{"formula": "a Si dangling bond (backed by two Si and one O) with P in place of the Si near the interface of HfSiO4 on Si(001)", "case": "0.7 Å into the Si from interface 1, the upper (001) face of Si against HfSiO4", "xc": "TASK", "remark": "one site in one model; shallow levels aren't counted", "stable charge across the gap of Si [e]": 0.00}
{"formula": "N-site dangling bond with two Si back-bonds occupied by S instead of N, near the Si2N2O/Si(001) interface", "case": "z = 3.2 Å into amorphous Si2N2O, with z = 0 at interface 2", "xc": "HISS", "remark": "one site in one model; shallow levels aren't counted", "stable charge across the gap of Si [e]": 0.00}
{"formula": "N-site dangling bond with two Si back-bonds occupied by S instead of N, near the Si3N4/Si(001) interface", "case": "z = 0.4 Å into amorphous Si3N4, with z = 0 at interface 1", "xc": "HSE06 hybrid DFT", "remark": "one site in one model; shallow levels aren't counted; its depth differs with its charge", "stable charge across the gap of Si [e]": 0.00}
{"formula": "an O dangling bond (backed by one Si) with F in place of the O near the interface of SiO2 on Si(001) (model 2)", "case": "3.8 Å into the amorphous SiO2 from interface 2", "xc": "HISS", "remark": "one site in one model; shallow levels aren't counted", "stable charge across the gap of Si [e]": 0.00}